compound, space group, case, functional, remark, result
c-silicon, -, "substitutional tellurium dopant adjacent to a silicon vacancy (TeSi–VSi), charge 0, spin 1, about C3v symmetry, nucleus: Si with 4 Si at 2.35 to 2.37 Å, 2.37 Å from the atom with the most spin, mean of 6 alike", HSE, the ground state is unsure; the isotropic part lacks core polarization, smallest-magnitude principal value of the ²⁹Si hyperfine tensor -7.45 MHz; ²⁹Si principal hyperfine coupling constant (intermediate in magnitude) -8.25 MHz; ²⁹Si principal hyperfine coupling constant of largest magnitude -14.8 MHz
N_O defect in a-Ga-Zn-O (Ga/Zn = 1/1), -, -, HSE, "a learned potential made the glass; not checked against measurements, and a related check on crystals missed; a single hole may be bound too weakly", standard deviation of the ε(+1/0) transition level across defect sites 0.41 eV; standard deviation of the ε(0/-1) transition level across defect sites 0.28 eV; SD over sites of the (+1/0) CTL above the VBM 0.35 eV; SD over sites of the (0/-1) CTL above the VBM 0.30 eV
pristine TiN(100), -, "C atom (bonded to 2 H and 2 F) of intact adsorbed CH2F2, adsorption density 0.86 nm⁻²", PBEsol ΔSCF on r2SCAN+rVV10 geometries, "its lab check passed, but had no case like this; the hole is probably overscreened in this small cell", "EB(C 1s) (EF = 0, calibrated to one experimental line) 290.50 eV"
cubic Zn7MgSe8, "F-43m, cubic", "nitrogen replacing selenium (NSe), site 16e of an ordered alloy, neighbours 3×Zn and 1×Mg, ⟨d⟩ = 2.47 Å", DD-RSH-CAM, a lower state may be missing; a charge may not be stable; this method missed its lab check on levels, "ZPL energy for electron capture by the 0 charge state 2.80 eV; Franck-Condon shift dFC for capture of an electron by a center of charge 0 2.14 eV; average phonon energy ⟨ħω⟩ for electron trapping at a defect of charge 0 16 meV; Huang–Rhys factor (lower bound) for electron capture in the 0 charge state 136.6; classical NMP barrier (e⁻ capture, initial charge state 0) 0.05 eV"
solution-phase reaction HCl + Ge(GeH3)3(OGeH3) → GeCl(GeH3)3 + GeH3(OH) (solvent: water), -, "un-ionized molecules at 1 M in pure water, without explicit solvation", PBE0-D3(BJ)/SMD//B3LYP-D4, checked against only a few measurements, ΔG at 25 °C -69.2 kJ mol⁻¹
a-InGaO (In:Ga = 2:1), -, "Ga atom (bonded to 5 O; 3.53 Å from the defect) at an O vacancy (charge 0; the missing O was bonded to 2 In and 1 Ga; nearest metals In at 1.7 Å, Ga at 1.9 Å, In at 2.4 Å, In at 3.4 Å and In at 3.4 Å)", HSE06 on r2SCAN geometries, such values missed their lab check; a learned potential made the glass; it may ionize in a larger cell, C_Q(⁷¹Ga) 14.9 MHz
reaction Ir(EtCp)(chd)* → Ir(cyclo[CH2CHCHCHCHCH])(EtCp)* + H* on Ir(111) precovered with 5.6 NH per nm², -, "1.61 nm² cell, chd: 1,3-cyclohexadiene", RPBE//rev-vdW-DF2, counts from the reactant's rearranged layer; the search may have missed a lower arrangement of the layer; any barrier to entering the layer is left out, transition-state energy relative to the gas-phase reactant 1.94 eV
porous OSG low-k dielectric (SiCOH) with Si:CH3 = 3:2 (represented by Si27C18O45H54), -, "reaction Si-O + CH3OH → Si-OCH3 + H-O of one molecule with one Si-O bond, one representative site, d(Si–O) = 1.62 Å, ∠Si–O–Si = 150°, attacked Si bound to 3 O + 1 C, leaving O to 2 Si", PBE0-D3(BJ) on r2SCAN+rVV10 geometries, not checked against measurements; the glass is a bond-switching model, insertion energy of the intact molecule from the gas phase to a site beside the bond in the empty glass -0.37 eV
alpha-quartz silica, -, "carbon replacing oxygen adjacent to lithium at an interstitial site (C_O–Li_i), M_tot = 0 μ_B at q = +3, M_tot = 1 μ_B at q = +2", DD-r2SCAN, the same atoms are lower as another defect; one charge is never the lowest (negative U); the pair isn't bound at some charges; an unsure charge correction, (+3/+2) defect level above the top of the valence band 2.91 eV; (+3/+2) defect level below the bottom of the conduction band 7.67 eV
Ru, P63/mmc, "cleavage through a sheet of Nb on Ru sites in the (0001) plane, 3.95 Nb per nm² or 1 per 4 primitive cells of the plane, neutral cell, cut between atomic planes 2.13 Å apart", r²SCAN, -, unrelaxed separation energy at an opening displacement of 0.25 Å 0.447 J m-2; unrelaxed separation energy at an opening displacement of 0.45 Å 1.142 J m-2; unrelaxed separation energy at an opening displacement of 0.55 Å 1.519 J m-2; unrelaxed separation energy at an opening displacement of 0.65 Å 1.897 J m-2; unrelaxed separation energy at an opening displacement of 0.9 Å 2.793 J m-2; unrelaxed separation energy at an opening displacement of 1.4 Å 4.179 J m-2
(0001) face of bare titanium, -, "ordered monolayer of the amine C6H7N (R-NH2 → RNH2*, R = phenyl)", r2SCAN+rVV10 on rev-vdW-DF2 geometries, "not checked against measurements; r2SCAN+rVV10's magnetism here may be an artefact; a small difference, which magnifies errors; at one density or more, not every molecule is bonded to the surface; at one density or more, a ring has leant over, and binds through its carbons; at one density or more, without spin, though the layer may be magnetic", ΔE_rxn per additional molecule for a coverage change from 3.37 to 3.85 nm⁻² (exothermic if negative) 3.8 eV; ΔE_rxn per additional molecule for a coverage change from 3.85 to 4.49 nm⁻² (exothermic if negative) -0.7 eV
SiH3CH3(ads) → SiH2CH3(ads) + H(ads) on Ti5Si3(0001) with mixed Si/Ti termination, -, -, r2SCAN+rVV10//rev-vdW-DF2, "not checked against measurements; run without spin, with rev-vdW-DF2's change with spin added; the program warned about an electronic state", reaction energy with each species adsorbed separately -1.11 eV